First-principles data

## amorphous WO3, one N2 molecule, at one cell's lowest site, centred 3.02 Å from the nearest atom of the undisturbed glass, closest contact N to W 2.62 Å
rev-vdW-DF2 on r²SCAN+rVV10 geometries results
remark: not checked against measurements; a learned potential made the glass; its cells are open ones, with large voids
E(host + dissolved gas) − E(host) − E(free gas): -0.33 eV

## iridium oxide in P42/mnm, no. 136, interstitial In (In(i))
RPBE on r²SCAN geometries results
remark: not checked against measurements
heat of solution of In from bulk indium: 4.54 eV

## an extra Mo atom in amorphous MgAl2O4, charge +2, Fermi level at mid-gap, mean over cells' lowest sites
DD-PBE0 on r²SCAN geometries results
remark: not checked against measurements; a learned potential made the glass
E_sol vs. isolated Mo atom: -3.00 eV

## dinickel silicide in Pnma, no. 62, Pt dopant on a Ni site (PtNi), most stable of the symmetry-inequivalent sites
PBEsol on r²SCAN geometries results
remark: not checked against measurements
defect formation energy of dissolved Pt, chemical potentials fixed by bulk Pt and bulk Ni: 0.18 eV

## hafnium nitride in Fm-3m, no. 225, Ge dopant on a Hf site (GeHf), rich limits from the elemental reference phases or the onset of spontaneous vacancy formation, neglecting secondary compound phases
r²SCAN results
remark: not checked against measurements
solution energy of Ge under Hf-rich conditions, relative to bulk Ge: 5.10 eV
solution energy of Ge under N-rich conditions, relative to bulk Ge: 4.21 eV

## pentatitanium trisilicide in P63/mcm, no. 193, C at a vacancy trap on the Ti sublattice, C at V_Ti, lowest-energy of the inequivalent Ti sites, CN = 5 Ti, E_f of V_Ti included, μ_C from CH4 releasing H2, μ_Ti from pure Ti
RPBE on rescaled r²SCAN geometries results
remark: not checked against measurements; a site further from the vacancy may bind it more
heat of solution without zero-point correction: 3.69 eV
E_sol incl. r2SCAN ZPE: 3.13 eV

## amorphous Y2O3, one He atom, at one cell's lowest site, centred 2.35 Å from the nearest atom of the undisturbed glass, closest contact He to Y 2.45 Å
rev-vdW-DF2 on r²SCAN+rVV10 geometries results
remark: not checked against measurements; a learned potential made the glass
E(host + dissolved gas) − E(host) − E(free gas): 0.31 eV

## Ru2Al3 in I4/mmm, no. 139, Zr dopant on a Ru site (ZrRu), rich limits from the elemental reference phases or the onset of spontaneous vacancy formation, neglecting secondary compound phases
r²SCAN results
remark: not checked against measurements
solution energy of Zr under Ru-rich conditions, relative to bulk Zr: 1.61 eV
solution energy of Zr under Al-rich conditions, relative to bulk Zr: -0.30 eV

## vanadium aluminum carbide in P63/mmc, no. 194, interstitial B (B(i)), B at the most stable site, with 3 Al and 3 V neighbors, relative to α-rhombohedral boron
PBEsol on rescaled r²SCAN geometries results
remark: not checked against measurements
heat of solution without zero-point correction: 1.81 eV

## molybdenum disilicide in I4/mmm, no. 139, Bi dopant on a Si site (BiSi), rich limits from the elemental reference phases or the onset of spontaneous vacancy formation, neglecting secondary compound phases
r²SCAN results
remark: not checked against measurements; may not be converged with the cell's size
solution energy of Bi under Mo-rich conditions, relative to bulk Bi: 3.40 eV
solution energy of Bi under Si-rich conditions, relative to bulk Bi: 4.10 eV

## tantalum hemicarbide in P-3m1, no. 164, N at a vacancy trap on the Ta sublattice, V_Ta-trapped N, 5 Ta/1 C coordination, host C relaxed away from lattice sites, V_Ta formation counted, referenced to N2(g) and pure Ta
r²SCAN results
remark: not checked against measurements
heat of solution without zero-point correction: 2.97 eV
ZPE-corrected solution energy: 3.00 eV

## Y2Si2O7 (amorphous), one Kr atom, deepest energy well in a single cell, centered 2.58 Å from the closest atom of the undisturbed matrix, with a closest contact of 2.79 Å between Kr and O
r²SCAN+rVV10 results
remark: not checked against measurements; a learned potential made the glass
E(host + dissolved gas) − E(host) − E(free gas): 0.57 eV
zero-point energy (ZPE) contribution to the energy of solution: 0.02 eV

## interstitial Ag in organosilicate glass (SiCOH), CH3/Si = 1/3, charge +2, Fermi level at the gap centre, ⟨lowest-energy site⟩ averaged over the simulation cells
r²SCAN+rVV10 on r²SCAN geometries results
remark: not checked against measurements; the glass is a bond-switching model
incorporation energy with respect to bulk Ag: 5.68 eV
E_sol vs. isolated Ag atom: 2.51 eV

## TaN in P-62m, Os on N's site
optB86b-vdW on r²SCAN geometries results
remark: not checked against measurements; may not be converged with the cell's size
Os impurity formation energy, referenced to bulk Os and N2: 8.74 eV

## interstitial Ir atom in phosphosilicate glass with P/Si ratio 1/8, charge +2, Fermi level at the gap centre, ⟨lowest-energy site⟩ averaged over the simulation cells
DD-PBE0 on r²SCAN geometries results
remark: not checked against measurements; the glass is a bond-switching model
E_sol vs. isolated Ir atom: -0.98 eV

## interstitially incorporated Co in amorphous ZrSiO4, charge -1, Fermi level at the gap centre, ⟨lowest-energy site⟩ averaged over the simulation cells
r²SCAN results
remark: not checked against measurements; a learned potential made the glass
incorporation energy with respect to bulk Co: 3.86 eV
E_sol vs. isolated Co atom: -0.77 eV